First-principles data

## hydroxylated α-cristobalite SiO2(101) (4.9 OH/nm², single silanols), etch step (*O)3Sn(OH) + HCl(g) → (*O)3SnCl + H2O(g) (HCl replacing OH; Sn in place of the reacting Si atom), computational cell spanning 1.63 nm² in the surface plane
RPBE//r2SCAN+rVV10 results
remark: r2SCAN+rVV10 missed its lab check on barriers; a higher saddle may lie on the way; the saddle covers only a later part of the step
ΔE‡ relative to the initial state of the path: 0.13 eV
relative TS energy (separated reactants = 0): -0.53 eV
overall activation energy (maximum energy rise from any state to any later state, desorption included): 0.25 eV

## cubic CoSi2 in Fm-3m, no. 225, Si vacancy hopping, self-diffusion, μ limits set by elemental reference phases or by vacancy formation energy reaching zero, no competing compounds included
PBEsol on r2SCAN geometries results
remark: the same calculation in r2SCAN missed its lab check; an upper bound; diffusion in real samples may be far faster
diffusion activation energy at the equilibrium vacancy concentration under Co-rich conditions: 3.48 eV
diffusion activation energy at the equilibrium vacancy concentration under Si-rich conditions: 4.35 eV

## decomposition of surface-bound SiHSiH to 2 surface-bound SiH fragments on the Ru(10-15) facet
rev-vdW-DF2 results
remark: not checked against measurements; an adsorbate has partly split
surface reaction energy ΔE, each adsorbate in its own cell: -0.17 eV

## tetragonal (P42/nmc) Hf0.5Zr0.5O2 doped with Ge on 3.12% of the cation sites, plus uncompensated vacancies on 1.56% of the O sites, σ = 0, single SQS configuration, Zr16Hf15GeO63
r2SCAN+rVV10 results
remark: not checked against measurements; the tetragonal cell is distorted, and is tetragonal only on average
shortest pseudocubic lattice parameter: 5.072 Å
intermediate edge length of the pseudocubic cell: 5.076 Å
longest pseudocubic lattice constant: 5.191 Å

## W single atom on a free-standing 1H-MoSe2 monolayer with a single O-for-Se substitution in the top Se layer
r2SCAN+rVV10 results
remark: not checked against measurements; the top is a crossing of two electronic states; a trap on the path costs more to leave; from below, a trap on the path costs more to leave
through-layer migration barrier for an atom landing on the upper face, relative to its landing site: 0.99 eV
activation energy for passing through the sheet from below, starting from the landing site: 0.20 eV

## reaction Al(CH3)3Cl* + Cu* → Al(CH3)2Cl* + Cu(CH3)* on Cu(111)
harmonic transition-state theory on RPBE//rev-vdW-DF2 results
remark: the saddle is only one stage's, and another may be higher; a lower minimum than the products' lies just after the saddle; DFT didn't follow the whole path
300 °C reverse rate constant per site at unit coverages, log10(k/s⁻¹): 7.8

## gas-phase reaction SiH2(PMe3) → SiH2 + PMe3
a collision-limit estimate on ωB97M-V//PBE0-D3(BJ) results
remark: not checked against measurements
upper-bound log10 k(p→∞) at 200 °C, with k in s⁻¹: -0.1
upper-bound log10 k(p→∞) at 300 °C, with k in s⁻¹: 2.9
upper-bound log10 k(p→∞) at 400 °C, with k in s⁻¹: 5.0

## hydroxylated m-ZrO2(-111) surface (4.5 bridging OH/nm²), reaction [C4H9S]* + Ru(tmm)(CO)3 → [C4H9S]Ru(tmm)(CO)2* + CO (Ru(tmm)(CO)3 = tricarbonyl(trimethylenemethane)ruthenium) at a full inhibitor layer of butanethiol (bound by BuSH + OH* → C4H9S* + H2O; 3.0 per nm²), less one molecule per cell,, in-plane cell area 1.33 nm², pressure of the gas 10 Pa
transition-state theory on ωB97M-V//r2SCAN+rVV10 results
remark: not checked against measurements; an unconfirmed saddle; with estimated vibrations
log10 of net reaction events per site per second at 150 °C, disregarding competing reactions: -8.4
log10 of net reaction events per site per second at 250 °C, disregarding competing reactions: -7.0
log10 of net reaction events per site per second at 350 °C, disregarding competing reactions: -6.0

## a-InGaZnO4 at a low density of 4.75 g/cm³, Ga atom (neighbours O at 1.84, 1.88 and 1.92 Å; H at 1.53 Å; nearest metal In at 2.99 Å; 1.53 Å from the defect) at an O vacancy holding one H (charge -1; as H on metal; the missing O was bonded to 1 In, 1 Ga and 1 Zn; nearest metals In at 2.0 Å, Zn at 2.0 Å, Ga at 2.0 Å, Ga at 3.0 Å and Zn at 3.7 Å)
LAK ΔSCF on r2SCAN geometries results
remark: not checked against measurements; a learned potential made the glass; it may ionize in a larger cell; metals trap two of the electrons, and in HSE06 such forms are almost never as stable as charge +1; without the cell's charged background, about 0.2 eV higher per unit of positive charge
Ga 2p chemical shift in binding energy, referenced to the average of all Ga sites in the defect-free film: -0.27 eV

## a-Si3N4 with an areal density of 4.3 per nm² for NH2 and 4.3 per nm² for NH, reaction C3H8Cl2NSi* + H* → C3H9Cl2NSi at a full inhibitor layer of trichloro(propyl)silane (bound by Si(nPr)Cl3 + H* → SiC3H7Cl2* + HCl; 2.6 per nm²), cell footprint 1.16 nm²
transition-state theory on ωB97M-V//r2SCAN+rVV10 results
remark: r2SCAN+rVV10 missed its lab check on layers' densities and losses; its edge-sharing tetrahedra may be unusually reactive; one patch of a glass that a learned potential made; the slab has a lower form
Arrhenius Ea,fwd at 250 °C: 2.85 eV
log10 of the forward reaction rate constant in s⁻¹, T = 250 °C: -14.0

## Tb-doped tetragonal (P42/nmc) HfO2 with Tb on 12.5% of cation sites and compensating vacancies on 3.12% of O sites, σ = 0, single SQS configuration, Hf28Tb4O62
r2SCAN+rVV10 results
remark: not checked against measurements; the tetragonal cell is distorted, and is tetragonal only on average; the cell is held, and may deform if free
ε∞ (mean): 4.66

## the gas-phase dissociative ionization e⁻ + IrCl(CO) → Ir(CO) + Cl⁺ + 2 e⁻
r2SCAN-D4//ωB97X-D3(BJ) results
remark: not checked against measurements
0 K thermochemical threshold energy: 16.55 eV

## unsupported 6-cation-layer (011) slab cleaved from ferroelectric o-Hf0.5Zr0.5O2 (Pca21), P ∥ c, alternating Hf/Zr planes, unpassivated
r2SCAN+rVV10 results
remark: the same calculation in HSE06 missed its lab check; it may have no barrier to the lower form; only metastable; the k-mesh can miss a band edge
IE from the bulk valence band edge (P⁺ face): 6.55 eV
bulk-referenced ionization potential of the negatively polarized surface: 7.23 eV

## Mo substituting for Al at the Σ5 (210)[001] symmetric tilt grain boundary in L12 Al3Sc, one solute atom per 1.12 nm²
RPBE results
remark: not checked against measurements
change in ideal work of separation per segregant atom, Rice-Wang thermodynamic model, segregant at its most favourable site on either fracture surface (negative if embrittling): 0.56 eV

## decomposition of adsorbed IrF to Ir and F adatoms on Ir(111) precovered with 7.8 × 10¹⁴ O atoms/cm², 1.03 nm² of surface per periodic cell
rev-vdW-DF2 results
remark: this method puts whole depositions too far uphill
surface reaction energy ΔE, each adsorbate in its own cell: 0.16 eV

## clean W(110), reaction MoO2Cl2 → MoO2Cl* + Cl*, cell footprint 1.13 nm²
optB88-vdW//r2SCAN+rVV10 results
remark: not checked against measurements
energy change from isolated reactants to adsorbed products, surface annealed: -4.90 eV

## electron-attachment-induced NiPr2 loss from gas-phase HfCl3(NiPr2) giving HfCl3⁻
r2SCAN-D4//ωB97X-D3(BJ) results
remark: not checked against measurements
0 K thermochemical threshold energy: 2.99 eV

## Al substituting for Ru at the Σ5 (310)[001] symmetric tilt grain boundary in CsCl-type RuAl, 3.55 solute atoms per nm²
PBEsol + Landauer transport results
remark: the same calculation in r2SCAN missed its lab check on pure metals' clean boundaries; may not be converged
solute contribution to the specific grain boundary resistance: -0.070 fΩ m²
ASR (area-specific resistance): 2.17 fΩ m²
average probability of electron reflection: 74.1 %
conductance per area from the Landauer formula: 0.3406 ×10¹⁵ S/m²

## gaseous SnCl3(OH), name: trichloro(hydroxo)tin
ωB97X-D3(BJ) results
zero-point energy: 0.462 eV
lowest normal-mode frequency (harmonic): 78 cm-1
highest harmonic frequency: 3880 cm-1

## CCHCH(O)CCC* → CCCCHO* + CHC* on Mo(110)
rev-vdW-DF2 results
breaking C–C bond length in the transition state: 1.96 Å
imaginary frequency of the transition state (magnitude, rigid slab): 266 cm-1
q_Bader(ads) at the TS: -3.26 e
ZPE correction to Ea,fwd: -0.06 eV

## amorphous HfO2 with 6.7 OH per nm², reaction [C4H9S]* + HfCp(NMe2)3 → NMe2* + [C4H9S]Hf(C5H5)(NMe2)2 (HfCp(NMe2)3 = (cyclopentadienyl)tris(dimethylamido)hafnium) at a full inhibitor layer of butanethiol (bound by BuSH + OH* → C4H9S* + H2O; 3.3 per nm²), 1.19 nm² cell
rev-vdW-DF2//r2SCAN+rVV10 results
remark: not checked against measurements; one patch of a glass that a learned potential made
ΔE_rxn (separated reactants → adsorbed products): -0.21 eV
reaction energy to the fully separated products, referenced to the separated reactants: 0.07 eV

## La/Al co-doped SrTiO3 perovskite (1 La replacing Sr and 1 Al replacing Ti per 4 f.u.), (110) thin film with 0% in-plane biaxial strain, most stable arrangement tested, P1 phase, a ≤ b in pseudocubic notation
DFT-PBEsol results
remark: the same calculation in PBEsol on the r2SCAN+rVV10 structure missed its lab check; for one orientation of the dopants
electronic contribution to the permittivity along a: 5.62
relative permittivity at optical frequencies for E ∥ b: 5.73
optical dielectric constant along the c axis: 5.70

## cubic C in Fd-3m, no. 227, Co at a substitutional site (CoC), net charge +1 per defect, number density 1 x 10^20/cm^3, scattering by free charge carriers excluded
HSE06 (partly with r2SCAN force constants) + T-matrix and Boltzmann transport results
remark: the same calculation in r2SCAN missed its lab check on dopants that give free carriers; from a small supercell, whose images affect the defect strongly
average rate of phonon scattering by defects at 4 THz: 1.3 ns⁻¹
average rate of phonon scattering by defects at 6 THz: 21 ns⁻¹
average rate of phonon scattering by defects at 8 THz: 730 ns⁻¹
average rate of phonon scattering by defects at 12 THz: 56 ns⁻¹
average rate of phonon scattering by defects at 16 THz: 87 ns⁻¹
average rate of phonon scattering by defects at 24 THz: 100 ns⁻¹

## SiF2I2* → SiFI2* + F* on the Si-terminated (10-11) surface of hexagonal MoSi2
harmonic transition-state theory on RPBE//rev-vdW-DF2 results
remark: an adsorbate has partly split
300 °C reverse rate constant per site at unit coverages, log10(k/s⁻¹): 0.6